Simulation summary

Ta6CoC3S6 (C2/m) was studied in HSE06, where its DOS near E_F (about ±0.4 eV) equals 0.200 states/eV per atom, its near-E_F spin polarization equals -0.83 % and its largest local spin magnetic moment μ_spin equals 1.865 μB.
Within r2SCAN+D3(BJ), Se at the Br position in ThBrCl (P21/m, monoclinic) (1-in-8 replacement) is found to have a DOS near E_F (about ±0.4 eV) of 0.440 states/eV per atom.
Within r2SCAN+SOC, Hg at the Ga position (11-fold site) in TiIrGa5 (P4/mmm, tetragonal) (1-in-20 replacement) (remark: doubtful: the cells may differ in a second way, such as a distortion that only some of them made, so their differences needn't come from the stated change) is found to have a DOS near E_F (about ±0.4 eV) of 0.361 states/eV per atom.
Within r2SCAN, B at the C position in Zr2AuC (P63/mmc, hexagonal) (1-in-8 replacement) is found to have a DOS near E_F (about ±0.4 eV) of 0.673 states/eV per atom.